First-principles data

The (100) surface of CuGaS2 (Pmn21) (3.8 Å film) was studied in GGA-PBE, where its surface formation energy equals 0.2 J m⁻².